First-principles data

| Formula | Space group | System | Method | Remark | Result |
|---|---|---|---|---|---|
| bixbyite In₂O₃ | #206 | nickel hopping between interstitial positions, path: the lowest for long-range travel, charge +2 | DFT-PBEsol | the supercell may bias an open shell's anisotropy; not checked against measurements | slope of the migration barrier with tensile biaxial strain in the (001) plane (minimum over orientations) -91 meV/%; slope of the migration barrier with tensile biaxial strain in the (001) plane (maximum over orientations) -33 meV/%; slope of the migration barrier with tensile strain under uniaxial stress along [110] (minimum over orientations) -58 meV/%; slope of the migration barrier with tensile strain under uniaxial stress along [110] (maximum over orientations) 25 meV/% |
| ZrSiO₄ | #141 | manganese hopping between interstitial positions, path: the lowest for long-range travel along one line, charge +3 | DFT-HSE06 | the supercell may bias an open shell's anisotropy; not checked against measurements | slope of the migration barrier with tensile biaxial strain in the (001) plane -48 meV/%; slope of the migration barrier with tensile strain under uniaxial stress along [100] -23 meV/% |
| sapphire (Al₂O₃) | - | manganese hopping between interstitial positions, path: the lowest for long-range travel within one plane, charge +1 | DFT-PBEsol | a change of spin could lower the barrier; a rival form or path lies close; the supercell may bias an open shell's anisotropy; not checked against measurements | slope of the migration barrier with tensile biaxial strain in the (001) plane -171 meV/%; slope of the migration barrier with tensile strain under uniaxial stress along [100] (minimum over orientations) -138 meV/%; slope of the migration barrier with tensile strain under uniaxial stress along [100] (maximum over orientations) -10 meV/% |
| rhombohedral perovskite LaAlO₃ | - | manganese hopping between interstitial positions, path: the lowest for long-range travel along one line, charge 0 | DFT-r2SCAN | rough, as the host's stress is far from linear; a rival form or path lies close; the supercell may bias an open shell's anisotropy; not checked against measurements | slope of the migration barrier with tensile biaxial strain in the (001) plane -227 meV/%; slope of the migration barrier with tensile strain under uniaxial stress along [100] (minimum over orientations) -246 meV/%; slope of the migration barrier with tensile strain under uniaxial stress along [100] (maximum over orientations) 46 meV/% |